Relaxed structures from a DFT study of C on Si's site near the interface of nitrided SiO2 on the polar faces of 4H-SiC

They can include metastable forms and reference structures, such as a clean host or a free molecule. Learned potentials proposed many of the starting structures, and made any amorphous part.

A periodic cell (C84H3N13O62Si121, charge -2), relaxed in r2SCAN:
283
Lattice="11.0972 0 0 -0.4268 11.089 0 -0.4669 -0.38 26.8402" pbc="T T T"
C 7.991 0.71 0.549
C 2.034 2.07 0.714
C 3.293 7.3 0.703
C 0.214 7.96 0.694
C 10.134 2.949 0.8
C 6.344 6.528 0.762
N 5.013 1.388 0.925
C 1.22 5.071 0.866
N 8.381 8.797 0.892
N 5.413 9.575 0.871
N 2.458 10.261 0.942
N 10.55 10.982 0.899
N 7.1 3.619 0.97
N 4.199 4.298 0.971
N 9.257 5.836 1.006
Si 9.736 1.144 1.322
Si 5.033 7.865 1.3
Si 2.001 8.563 1.346
Si 10.052 9.301 1.312
Si 7.11 10.016 1.274
Si 1.584 0.334 1.373
Si 6.688 1.913 1.364
Si 3.766 2.6 1.373
Si 0.77 3.344 1.433
Si 8.781 4.147 1.442
Si 5.848 4.788 1.446
Si 2.95 5.527 1.438
Si 8.055 7.087 1.417
Si 4.147 10.768 1.376
Si -0.152 6.263 1.479
C 9.691 1.144 3.217
C 6.721 1.866 3.246
C 5 7.786 3.207
C 2 8.51 3.235
C 10.133 9.253 3.217
C 7.137 10.041 3.195
C 1.586 0.39 3.252
C 3.722 2.604 3.259
C 0.753 3.346 3.291
C 8.837 4.099 3.3
C 5.864 4.843 3.302
C 2.889 5.578 3.297
C -0.111 6.304 3.321
C 7.988 7.07 3.284
C 4.15 10.744 3.254
Si 6.283 0.151 3.898
Si 3.296 0.881 3.904
Si 0.308 1.616 3.897
Si 8.418 2.363 3.906
Si 5.44 3.103 3.906
Si 2.462 3.842 3.922
Si 10.553 4.576 3.929
Si 7.565 5.341 3.935
Si 4.59 6.074 3.92
Si 1.599 6.801 3.926
Si 9.698 7.555 3.924
Si 6.707 8.309 3.879
Si 3.716 9.019 3.884
Si 0.73 9.751 3.893
Si 8.846 10.499 3.867
C 6.28 0.148 5.793
C 3.3 0.886 5.783
C 0.31 1.619 5.775
C 8.428 2.358 5.793
C 5.454 3.108 5.778
C 2.458 3.848 5.791
C 10.553 4.588 5.791
C 7.569 5.339 5.806
C 4.589 6.075 5.798
C 1.596 6.808 5.808
C 9.698 7.557 5.803
C 6.702 8.294 5.778
C 3.716 9.016 5.783
C 0.736 9.751 5.78
C 8.845 10.492 5.766
Si 1.593 0.387 6.419
Si 9.711 1.117 6.424
Si 6.72 1.871 6.432
Si 3.749 2.614 6.409
Si 0.739 3.353 6.41
Si 8.845 4.097 6.42
Si 5.864 4.836 6.435
Si 2.883 5.574 6.434
Si -0.121 6.317 6.426
Si 7.99 7.065 6.437
Si 5 7.795 6.436
Si 10.13 9.279 6.447
Si 7.136 10.01 6.428
Si 4.139 10.741 6.44
Si 2.013 8.533 6.456
C 3.773 2.62 8.25
C 1.604 0.405 8.275
C 9.72 1.105 8.3
C 6.726 1.87 8.311
C 0.73 3.363 8.255
C 8.838 4.1 8.283
C 5.861 4.837 8.312
C 2.884 5.575 8.301
C -0.128 6.322 8.288
C 7.993 7.063 8.319
C 4.996 7.79 8.317
C 2.008 8.541 8.347
C 10.138 9.29 8.334
C 7.133 10.005 8.312
C 4.13 10.737 8.332
Si 5.003 1.38 8.943
Si 2.061 2.141 8.893
Si 10.115 2.849 8.879
Si 7.142 3.604 8.944
Si 1.168 5.102 8.907
Si 9.277 5.816 8.945
Si -0.044 -0.075 9.015
Si 8.013 0.637 8.95
Si 4.151 4.332 8.964
Si 6.282 6.563 8.958
Si 3.285 7.297 8.985
Si 0.295 8.03 8.979
Si 8.43 8.791 8.972
Si 5.415 9.511 8.962
Si 2.393 10.288 9.029
C 2.117 2.28 10.627
C 10.108 2.848 10.719
C 8.042 0.631 10.838
C 5.008 1.378 10.828
C 7.152 3.603 10.833
C 1.156 5.145 10.76
C 9.271 5.805 10.842
C 6.288 6.567 10.848
C 0.051 -0.099 10.943
C 4.189 4.362 10.862
C 3.27 7.288 10.878
C 0.264 8 10.866
C 8.428 8.791 10.853
C 5.379 9.507 10.852
C 2.288 10.284 10.96
Si 0.79 3.332 11.12
Si 9.804 1.137 11.449
Si 6.719 1.869 11.435
Si 3.674 2.611 11.412
Si 8.883 4.06 11.437
Si 8.002 7.065 11.445
Si 5.88 4.839 11.478
Si 2.851 5.549 11.482
Si -0.119 6.282 11.494
Si 4.972 7.763 11.493
Si 1.929 8.537 11.533
Si 10.196 9.307 11.535
Si 7.121 10.003 11.455
Si 4.065 10.757 11.461
C 0.978 10.735 11.805
C 0.741 3.322 12.849
C 1.575 0.324 13.337
C 9.732 1.156 13.346
C 6.688 1.873 13.306
C 3.689 2.594 13.336
C 7.994 7.04 13.317
C 7.099 10.003 13.345
C 4.126 10.697 13.344
C 8.906 4.036 13.361
C 5.909 4.821 13.4
C 2.832 5.479 13.433
C 4.97 7.715 13.422
C 1.979 8.427 13.409
C 10.071 9.279 13.43
C -0.13 6.231 13.463
Si 0.397 1.786 13.806
Si 6.237 0.149 13.926
Si 3.291 0.864 13.916
Si 8.413 2.345 13.92
Si 2.223 3.702 13.865
Si -0.36 4.344 13.894
Si 7.664 5.311 13.928
Si 3.678 8.966 13.935
Si 5.406 3.11 13.961
Si 4.553 5.953 14.048
Si 9.669 7.558 13.973
Si 6.697 8.255 13.972
Si 0.709 9.708 13.981
Si 8.797 10.537 13.954
Si 1.574 6.699 14.089
C 0.766 3.236 15.169
H 6.713 8.254 15.456
O 3.572 0.951 15.572
O 8.358 2.188 15.568
O 7.952 5.422 15.555
O 3.499 8.937 15.571
O 8.514 10.733 15.594
N 6.258 0.399 15.681
N 5.333 3.084 15.739
O 4.565 5.684 15.705
N 9.505 7.737 15.696
N 0.729 9.404 15.813
N 1.64 6.771 15.883
Si 7.878 0.752 16.177
Si 4.986 1.439 16.245
H 0.755 3.184 16.259
Si 2.124 8.436 16.273
Si 8.994 6.283 16.442
Si 4.997 4.476 16.714
O 10.363 5.408 16.737
Si -0.607 8.748 16.692
Si 0.617 6.238 17.181
O 6.106 5.133 17.731
O 0.023 7.657 17.749
O 7.876 0.866 17.766
O 3.898 3.925 17.831
O 8.227 6.72 17.776
O 2.575 8.43 17.819
O 9.756 9.656 17.834
O 4.831 1.48 17.875
Si 6.865 6.314 18.52
O 1.165 5.642 18.625
Si 3.967 2.572 18.726
O 5.953 7.65 18.695
O 0.263 0.634 18.83
O 2.477 1.999 18.98
Si 9.994 10.448 19.207
Si 7.604 0.369 19.259
Si 2.455 8.85 19.348
O 6.013 10.322 19.328
O 2.069 10.423 19.403
Si 1.701 0.736 19.569
Si 5.522 8.816 19.733
O 8.986 -0.255 19.78
O 7.411 5.796 19.952
Si 0.672 6.378 20.015
O 3.934 8.759 19.993
O 7.394 1.712 20.139
O 10.128 6.209 20.123
O 1.421 7.839 20.103
O 4.614 2.768 20.196
O -0.401 9.801 20.567
Si 8.791 5.509 20.746
O 8.915 3.877 20.859
O 6.206 8.435 21.145
O 1.387 0.867 21.173
Si 7.901 2.696 21.329
O 1.175 5.658 21.392
Si 5.111 2.602 21.717
Si 0.189 10.67 21.825
O 6.529 3.377 21.886
O 5.431 1.066 22.153
O 8.57 6.114 22.224
O 7.588 10.412 22.155
O 8.629 1.828 22.495
Si 6.594 9.195 22.498
O 3.97 3.117 22.73
O 10.51 0.039 22.78
O 1.249 9.909 22.795
Si 8.953 0.321 23
Si 1.282 5.786 22.991
O 5.309 9.807 23.258
O 2.334 6.925 23.442
O 7.33 8.15 23.442
Si 5.278 0.238 23.535
O 1.827 4.377 23.54
Si 7.729 6.598 23.492
O 6.398 5.692 23.669
O -0.105 6.128 23.738
O 3.714 0.225 23.862
Si 3.18 3.66 24.022
Si 2.027 10.362 24.151
O 8.604 0.003 24.566
O 4.585 7.316 24.66
O 6.136 0.873 24.775
O 4.198 4.677 24.762
Si 5.292 5.862 24.826
O 8.634 6.538 24.809
Si 2.989 7.526 24.785
O 2.57 9.062 24.918
O 1.502 0.137 25.119
O 2.646 2.531 25.051
Si 10.124 6.054 25.105
O -0.052 2.165 25.207
O 8.276 2.362 25.343
Si 7.598 0.864 25.522
O 9.977 4.469 25.456
Si 1.425 1.657 25.685
Si 9.735 2.912 25.828
O 2.542 6.71 26.119
O -0.288 7.155 26.118
O 6.118 5.882 26.204
H 0.8 4.7 26.616

A periodic cell (C84H3N13O62Si121, charge -1, net moment 1 μB), relaxed in r2SCAN:
283
Lattice="11.0972 0 0 -0.4268 11.089 0 -0.4669 -0.38 26.8402" pbc="T T T"
C 7.984 0.707 0.537
C 2.023 2.065 0.712
C 3.284 7.294 0.691
C 0.205 7.954 0.682
C 10.126 2.946 0.794
C 6.337 6.523 0.756
N 5.002 1.384 0.916
C 1.213 5.065 0.859
N 8.371 8.791 0.882
N 5.403 9.571 0.86
N 2.447 10.255 0.934
N 10.54 10.976 0.891
N 7.091 3.615 0.966
N 4.191 4.292 0.968
N 9.247 5.831 1.002
Si 9.725 1.141 1.306
Si 6.678 1.909 1.348
Si 5.024 7.859 1.283
Si 1.992 8.556 1.329
Si 10.042 9.294 1.293
Si 7.1 10.012 1.253
Si 1.574 0.329 1.358
Si 3.756 2.595 1.361
Si 0.761 3.34 1.423
Si 8.773 4.143 1.431
Si 5.839 4.783 1.437
Si 2.942 5.521 1.426
Si 8.045 7.082 1.405
Si 4.137 10.763 1.358
Si -0.161 6.256 1.464
C 1.575 0.384 3.241
C 9.678 1.139 3.205
C 6.707 1.863 3.236
C 4.99 7.779 3.196
C 1.99 8.501 3.221
C 10.121 9.244 3.203
C 7.125 10.034 3.18
C 4.14 10.739 3.241
C 3.711 2.599 3.252
C 0.743 3.342 3.286
C 8.827 4.095 3.295
C 5.852 4.835 3.3
C 2.88 5.57 3.29
C -0.122 6.294 3.312
C 7.976 7.063 3.277
Si 8.833 10.492 3.844
Si 6.274 0.147 3.877
Si 3.287 0.876 3.884
Si 0.295 1.612 3.876
Si 8.402 2.359 3.888
Si 5.424 3.096 3.9
Si 2.451 3.835 3.912
Si 10.543 4.568 3.922
Si 7.553 5.335 3.925
Si 4.58 6.069 3.909
Si 1.588 6.792 3.907
Si 9.686 7.543 3.906
Si 6.696 8.304 3.863
Si 3.707 9.013 3.863
Si 0.718 9.742 3.865
C 8.831 10.485 5.748
C 6.274 0.145 5.775
C 3.29 0.881 5.769
C 0.294 1.615 5.758
C 8.407 2.358 5.777
C 5.431 3.1 5.785
C 2.445 3.841 5.792
C 10.544 4.576 5.796
C 7.553 5.332 5.804
C 4.576 6.071 5.793
C 1.584 6.795 5.793
C 9.684 7.54 5.788
C 6.691 8.29 5.769
C 3.707 9.011 5.767
C 0.722 9.738 5.753
Si 1.578 0.376 6.367
Si 9.687 1.117 6.388
Si 6.704 1.865 6.421
Si 3.726 2.605 6.409
Si 0.732 3.339 6.402
Si 8.83 4.09 6.41
Si 5.846 4.83 6.429
Si 2.872 5.57 6.421
Si -0.131 6.309 6.414
Si 7.975 7.058 6.424
Si 4.989 7.793 6.422
Si 2.002 8.52 6.416
Si 10.115 9.262 6.405
Si 7.124 10.006 6.411
Si 4.138 10.739 6.409
C 1.581 0.37 8.221
C 9.689 1.113 8.26
C 6.704 1.867 8.31
C 3.731 2.608 8.283
C 0.733 3.34 8.275
C 8.824 4.095 8.279
C 5.84 4.829 8.316
C 2.872 5.572 8.298
C -0.135 6.313 8.289
C 7.976 7.056 8.315
C 4.985 7.791 8.311
C 1.998 8.521 8.307
C 10.117 9.264 8.292
C 7.121 10.004 8.304
C 4.135 10.74 8.299
Si -0.103 -0.097 8.906
Si 7.994 0.636 8.941
Si 2.028 2.069 8.862
Si 10.094 2.843 8.868
Si 7.127 3.599 8.943
Si 1.159 5.09 8.898
Si 9.264 5.813 8.938
Si 8.414 8.789 8.948
Si 2.416 10.255 8.931
Si 4.992 1.373 8.951
Si 4.131 4.327 8.958
Si 6.264 6.559 8.952
Si 3.276 7.298 8.965
Si 0.29 8.03 8.954
Si 5.406 9.512 8.958
C 1.993 1.875 10.731
C 10.085 2.843 10.714
C 0.09 -0.039 10.815
C 8.034 0.638 10.835
C 5 1.376 10.848
C 7.134 3.605 10.832
C 1.164 5.065 10.756
C 9.266 5.81 10.834
C 6.263 6.561 10.845
C 8.436 8.821 10.842
C 2.272 10.383 10.848
C 4.107 4.306 10.866
C 3.251 7.321 10.87
C 0.276 8.014 10.859
C 5.368 9.519 10.861
C 1.586 0.39 11.056
Si 0.74 3.26 11.172
Si 8.866 4.07 11.444
Si 7.996 7.07 11.446
Si 9.794 1.146 11.454
Si 6.718 1.875 11.455
Si 3.655 2.54 11.504
Si 5.845 4.819 11.483
Si 2.827 5.556 11.498
Si -0.12 6.268 11.493
Si 4.966 7.776 11.505
Si 1.94 8.575 11.516
Si 10.182 9.33 11.499
Si 7.111 10.022 11.469
Si 4.061 10.773 11.503
C 0.749 3.291 12.895
C 9.751 1.176 13.34
C 6.693 1.889 13.322
C 7.999 7.067 13.309
C 3.676 2.598 13.421
C 8.904 4.057 13.357
C 5.896 4.835 13.39
C 2.821 5.517 13.427
C -0.13 6.256 13.433
C 4.962 7.736 13.424
C 1.949 8.516 13.405
C 10.133 9.324 13.412
C 7.112 10.021 13.354
C 4.107 10.732 13.404
Si 8.429 2.357 13.923
Si 2.208 3.745 13.911
Si -0.36 4.382 13.897
Si 7.657 5.332 13.921
Si 8.828 10.562 13.948
Si 6.251 0.167 13.965
C 1.562 0.442 13.973
Si 0.4 1.815 13.987
Si 5.42 3.127 13.996
Si 9.685 7.593 13.964
Si 6.696 8.275 13.977
Si 3.666 8.994 13.958
Si 3.279 0.886 14.149
Si 4.546 5.973 14.052
Si 1.557 6.738 14.086
Si 0.722 9.804 14.179
C 0.721 3.387 15.213
O 7.921 5.444 15.544
H 6.711 8.264 15.459
O 8.436 2.196 15.569
O 3.483 8.893 15.587
O 8.602 10.731 15.594
N 6.364 0.418 15.713
O 3.742 1 15.746
O 4.555 5.688 15.698
N 9.507 7.744 15.687
N 5.443 3.13 15.764
N 1.621 6.733 15.879
N 0.738 9.334 15.913
Si 7.985 0.756 16.195
Si 5.16 1.497 16.338
H 0.709 3.41 16.303
Si 2.135 8.367 16.327
Si 8.973 6.294 16.434
Si 5.02 4.505 16.728
O 10.323 5.4 16.732
Si -0.62 8.71 16.751
Si 0.595 6.192 17.187
O 6.107 5.178 17.742
O 7.981 0.873 17.781
O 3.913 3.925 17.817
O 8.22 6.757 17.763
O 0.007 7.604 17.781
O 2.628 8.297 17.852
O 9.738 9.623 17.878
O 5.046 1.576 17.967
Si 6.871 6.353 18.532
O 1.153 5.593 18.622
Si 4.03 2.594 18.747
O 5.961 7.686 18.692
O 0.294 0.616 18.815
O 2.571 1.923 18.923
Si 10.011 10.449 19.229
Si 7.642 0.393 19.273
O 6.048 10.347 19.323
O 2.069 10.359 19.329
Si 2.486 8.799 19.36
Si 1.751 0.694 19.526
Si 5.548 8.846 19.741
O 9.02 -0.222 19.821
O 7.424 5.822 19.952
Si 0.681 6.345 20.02
O 3.961 8.78 20.019
O 7.403 1.736 20.142
O 10.138 6.209 20.132
O 1.45 7.795 20.119
O 4.593 2.851 20.237
O -0.375 9.791 20.574
Si 8.797 5.522 20.755
O 8.917 3.893 20.868
O 1.462 0.834 21.135
O 6.252 8.453 21.139
Si 7.909 2.71 21.342
O 1.181 5.617 21.393
Si 5.115 2.628 21.742
Si 0.226 10.675 21.816
O 6.541 3.385 21.912
O 5.419 1.079 22.142
O 8.568 6.133 22.228
O 7.616 10.42 22.175
O 8.643 1.841 22.502
Si 6.615 9.207 22.502
O 10.547 0.081 22.757
O 3.983 3.125 22.77
O 1.264 9.907 22.8
Si 8.988 0.338 23
Si 1.284 5.775 22.991
O 5.31 9.814 23.233
O 2.338 6.92 23.434
Si 5.28 0.241 23.52
Si 7.722 6.607 23.495
O 7.325 8.159 23.463
O 1.823 4.375 23.569
O 6.39 5.7 23.667
O -0.106 6.131 23.728
O 3.723 0.224 23.878
Si 3.18 3.667 24.05
Si 2.035 10.36 24.157
O 8.646 0.023 24.572
O 4.582 7.321 24.677
O 6.152 0.867 24.757
O 4.194 4.686 24.793
Si 5.291 5.867 24.829
O 8.629 6.533 24.813
Si 2.984 7.522 24.78
O 2.566 9.057 24.928
O 1.503 0.134 25.122
O 2.648 2.532 25.074
Si 10.122 6.054 25.091
O -0.056 2.162 25.204
O 8.267 2.375 25.343
Si 7.607 0.868 25.505
O 9.981 4.471 25.454
Si 1.419 1.654 25.681
Si 9.732 2.915 25.818
O 2.527 6.701 26.112
O -0.29 7.151 26.111
O 6.127 5.88 26.204
H 0.793 4.694 26.609

A periodic cell (C84H3N13O62Si121, charge +1, net moment 1 μB), relaxed in HSE06:
283
Lattice="11.0972 0 0 -0.4268 11.089 0 -0.4669 -0.38 26.8402" pbc="T T T"
C 7.987 0.703 0.555
C 2.028 2.064 0.73
C 3.285 7.294 0.7
C 0.201 7.947 0.689
C 10.127 2.942 0.817
C 6.335 6.52 0.765
N 5.004 1.38 0.946
C 1.212 5.063 0.883
N 8.369 8.789 0.909
N 5.403 9.569 0.889
N 10.541 10.972 0.917
N 7.092 3.611 0.996
N 4.191 4.288 0.997
N 9.244 5.827 1.033
N 2.448 10.252 0.961
Si 9.725 1.137 1.317
Si 5.023 7.857 1.296
Si 1.989 8.552 1.338
Si 10.042 9.289 1.304
Si 7.1 10.011 1.266
Si 1.574 0.327 1.367
Si 6.68 1.905 1.361
Si 3.757 2.593 1.375
Si 0.763 3.336 1.435
Si 8.772 4.139 1.447
Si 2.943 5.521 1.438
Si 8.042 7.08 1.418
Si 4.137 10.761 1.374
Si 5.839 4.781 1.451
Si -0.164 6.252 1.479
C 9.677 1.136 3.223
C 4.988 7.776 3.213
C 1.988 8.498 3.237
C 10.119 9.24 3.219
C 7.124 10.032 3.198
C 1.574 0.382 3.259
C 6.706 1.859 3.257
C 3.71 2.597 3.272
C 0.743 3.339 3.304
C 8.826 4.091 3.317
C 5.851 4.832 3.32
C 2.879 5.568 3.309
C -0.124 6.291 3.333
C 7.973 7.06 3.295
C 4.139 10.735 3.262
Si 8.832 10.489 3.847
Si 6.273 0.143 3.883
Si 3.286 0.874 3.886
Si 0.292 1.61 3.877
Si 8.402 2.355 3.895
Si 5.423 3.093 3.906
Si 2.451 3.834 3.917
Si 10.543 4.564 3.927
Si 7.551 5.333 3.931
Si 4.579 6.067 3.914
Si 1.587 6.79 3.913
Si 9.684 7.541 3.911
Si 6.693 8.302 3.867
Si 3.705 9.009 3.866
Si 0.716 9.738 3.866
C 6.271 0.141 5.79
C 3.289 0.879 5.78
C 0.291 1.613 5.768
C 8.406 2.354 5.792
C 5.426 3.097 5.802
C 2.443 3.839 5.806
C 10.543 4.572 5.81
C 7.55 5.329 5.815
C 4.574 6.068 5.804
C 1.582 6.795 5.807
C 9.681 7.539 5.802
C 6.688 8.287 5.779
C 3.704 9.009 5.778
C 0.719 9.734 5.763
C 8.829 10.482 5.759
Si 1.576 0.374 6.342
Si 9.684 1.112 6.38
Si 6.702 1.862 6.418
Si 3.721 2.603 6.405
Si 0.73 3.337 6.395
Si 8.826 4.088 6.404
Si 5.844 4.829 6.426
Si 2.871 5.569 6.418
Si -0.133 6.306 6.409
Si 7.97 7.055 6.42
Si 4.988 7.789 6.419
Si 2.002 8.518 6.41
Si 10.111 9.261 6.399
Si 7.12 10.001 6.407
Si 4.135 10.734 6.401
C 1.578 0.37 8.21
C 9.688 1.107 8.271
C 6.704 1.864 8.313
C 3.721 2.604 8.303
C 0.73 3.335 8.29
C 8.819 4.094 8.279
C 5.836 4.825 8.32
C 2.87 5.571 8.303
C -0.137 6.309 8.29
C 7.973 7.053 8.319
C 4.982 7.786 8.315
C 1.996 8.522 8.323
C 10.115 9.265 8.306
C 7.116 10 8.307
C 4.13 10.737 8.313
Si 2.017 2.066 8.828
Si -0.103 -0.097 8.865
Si 7.987 0.63 8.933
Si 4.998 1.372 8.94
Si 10.082 2.845 8.855
Si 7.123 3.599 8.934
Si 1.159 5.093 8.889
Si 9.259 5.81 8.929
Si 6.261 6.554 8.946
Si 0.285 8.019 8.944
Si 8.405 8.783 8.94
Si 2.411 10.256 8.888
Si 4.13 4.331 8.953
Si 3.28 7.292 8.958
Si 5.406 9.502 8.95
C 10.073 2.844 10.704
C 0.134 -0.033 10.831
C 8.041 0.631 10.83
C 5.013 1.374 10.837
C 1.98 1.82 10.752
C 7.132 3.604 10.826
C 1.163 5.053 10.752
C 9.263 5.806 10.828
C 6.258 6.558 10.842
C 0.271 7.995 10.85
C 8.436 8.821 10.835
C 4.101 4.3 10.864
C 3.248 7.316 10.867
C 5.363 9.513 10.856
C 2.245 10.404 10.876
C 1.593 0.382 10.958
Si 0.717 3.259 11.136
Si 9.783 1.16 11.432
Si 6.73 1.878 11.443
Si 8.855 4.074 11.431
Si 7.992 7.065 11.434
Si 3.687 2.535 11.484
Si 5.846 4.817 11.479
Si 2.824 5.549 11.494
Si -0.127 6.252 11.483
Si 4.966 7.768 11.501
Si 1.927 8.545 11.496
Si 10.18 9.299 11.476
Si 7.109 10.017 11.459
Si 4.086 10.781 11.48
C 0.767 3.275 12.864
C 9.75 1.166 13.32
C 6.694 1.886 13.307
C 8.91 4.049 13.34
C 7.997 7.065 13.293
C 7.106 10.015 13.339
C 3.68 2.594 13.395
C 5.9 4.833 13.383
C 2.819 5.506 13.421
C -0.128 6.247 13.423
C 4.959 7.729 13.417
C 1.95 8.507 13.378
C 10.128 9.321 13.383
C 4.108 10.727 13.374
Si 8.421 2.355 13.912
Si 2.216 3.74 13.887
Si -0.365 4.384 13.868
Si 7.664 5.332 13.912
Si 3.67 8.985 13.943
Si 8.811 10.553 13.936
Si 6.26 0.169 13.954
C 1.566 0.437 13.989
Si 0.345 1.843 13.967
Si 5.434 3.13 13.995
Si 9.677 7.58 13.953
Si 6.695 8.267 13.969
Si 3.353 0.9 14.127
Si 4.549 5.963 14.054
Si 1.559 6.728 14.087
Si 0.705 9.721 14.157
C 0.719 3.363 15.175
H 6.714 8.264 15.448
O 8.439 2.183 15.547
O 7.953 5.445 15.521
O 3.465 8.922 15.56
O 8.59 10.734 15.569
N 6.35 0.423 15.69
O 3.727 0.993 15.72
O 4.545 5.67 15.687
N 9.508 7.759 15.664
N 5.426 3.124 15.751
N 1.623 6.759 15.862
N 0.731 9.363 15.874
Si 7.973 0.753 16.19
Si 5.149 1.498 16.336
H 0.687 3.356 16.262
Si 2.134 8.386 16.32
Si 8.989 6.3 16.424
Si 5.026 4.505 16.737
O 10.354 5.417 16.684
Si -0.633 8.733 16.736
Si 0.603 6.217 17.189
O 6.126 5.192 17.71
O 8.233 6.759 17.741
O 0.013 7.632 17.744
O 7.957 0.873 17.764
O 3.933 3.923 17.823
O 2.609 8.346 17.834
O 5.02 1.568 17.948
O 9.761 9.659 17.853
Si 6.889 6.355 18.529
O 1.152 5.618 18.612
O 5.984 7.686 18.687
O 0.308 0.628 18.801
Si 4.029 2.591 18.761
O 2.567 1.931 18.91
Si 10.025 10.469 19.226
Si 7.639 0.39 19.268
O 6.051 10.342 19.3
O 2.078 10.376 19.342
Si 2.486 8.816 19.362
Si 1.752 0.707 19.536
Si 5.557 8.845 19.735
O 9.022 -0.225 19.786
O 7.451 5.812 19.931
Si 0.688 6.349 20.033
O 3.968 8.77 19.985
O 7.41 1.732 20.129
O 10.15 6.197 20.128
O 1.445 7.804 20.092
O 4.596 2.825 20.242
O -0.366 9.82 20.568
Si 8.81 5.506 20.756
O 8.924 3.88 20.852
O 1.456 0.858 21.134
O 6.246 8.468 21.135
Si 7.913 2.705 21.334
O 1.194 5.64 21.403
Si 5.123 2.624 21.753
Si 0.228 10.698 21.822
O 6.545 3.388 21.89
O 5.434 1.084 22.165
O 8.569 6.109 22.225
O 7.644 10.41 22.166
O 8.632 1.837 22.498
Si 6.632 9.209 22.5
O 10.55 0.101 22.757
O 3.997 3.129 22.776
O 1.268 9.935 22.802
Si 8.989 0.34 23
Si 1.295 5.772 23.005
O 5.343 9.822 23.245
O 7.344 8.149 23.44
Si 5.294 0.239 23.538
Si 7.732 6.598 23.494
O 2.342 6.913 23.457
O 1.838 4.367 23.554
O 6.399 5.703 23.689
O -0.091 6.114 23.752
O 3.739 0.211 23.891
Si 3.191 3.668 24.053
Si 2.04 10.365 24.164
O 8.642 0.026 24.569
O 4.582 7.322 24.696
O 6.154 0.865 24.782
O 4.196 4.69 24.799
Si 5.292 5.871 24.841
O 8.641 6.533 24.809
Si 2.987 7.525 24.795
O 2.551 9.054 24.933
O 1.518 0.144 25.136
O 2.655 2.544 25.087
Si 10.127 6.051 25.105
O -0.047 2.172 25.232
O 8.277 2.37 25.368
Si 7.613 0.867 25.511
O 9.98 4.476 25.494
Si 1.431 1.662 25.689
Si 9.738 2.917 25.837
O 2.538 6.717 26.14
O -0.299 7.141 26.141
O 6.11 5.881 26.229
H 0.785 4.691 26.634
